Calculated properties

r2SCAN meta-GGA gives Na₂Mg₄Hg₄Cd in Ibam a density of 7.01 g/cm³, an energy above competing phases of 41 meV/atom, a cohesive energy of 1.27 eV/atom and a states at Fermi level of 0.39 per eV per atom.
r2SCAN meta-GGA gives SrBe₃O₄ in P6̄2c a density of 3.65 g/cm³, an energy above competing phases of -10 meV/atom and a cohesive energy of 6.06 eV/atom.
r2SCAN+rVV10 predicts that LiCu5Be(BF4)F12 in P-1 has a density of 4.17 g/cm³, an energy above competing phases of 27 meV/atom and a cohesive energy of 4.32 eV/atom.
r2SCAN meta-GGA gives Li2CdPd2O4 in C2/m a density of 6.51 g/cm³, an energy above competing phases of 75 meV/atom and a cohesive energy of 3.82 eV/atom.